formula & system & method & remark & net spin moment of the cell [μB] & largest spin moment on one atom [μB] \\
\hline
beta-HgS & Pb on the Hg site (PbHg), x_Pb = 3.7% & r²SCAN & doubtful & 0.250 & 0.045 \\